At the DFT (LDA) level, substitutional antimony (SbSn) (site 1 of 2) in Sn (P63/mmc) (x_Sb = 3.12%) shows an electronic DOS in a window of about ±0.4 eV centered on the Fermi energy of 0.131 states/eV per atom.
According to vdW-DF, GeSi3C3Sn (P3m1) (remark: doubtful: the average over energy may be far from the value at the Fermi level itself, and can even change the other way) has an electronic DOS in a window of about ±0.4 eV centered on the Fermi energy of 0.142 states/eV per atom.